Simulation summary

1. Rb2O8IBr (space group I-4m2): DD-r2SCANH calculated direct band gap 7.106 eV